Simulation summary

We ran r²SCAN+D3(BJ) on NbReS2Se2 (space group No. 187) (biaxially strained by -3% in the (0001) plane) and found that its volume is 18.8 Å³/atom.
When ordered In0.5Al0.5N (space group No. 8) (biaxially strained by -1.2% in the (100) plane) is calculated with PET-OMAD-S (machine-learned potential), the volume is 12.6 Å³/atom.
When C4FeZn3 (space group No. 71) (under an applied pressure of 12 GPa) is calculated with SevenNet-0 (machine-learned potential) (remark: doubtful: it relaxed to a cell whose proportions differ from the given one's by over 8%), the volume is 9.2 Å³/atom.
When CHf2MoN2 (space group No. 156) is calculated with PBE+rVV10L, the volume is 11.4 Å³/atom.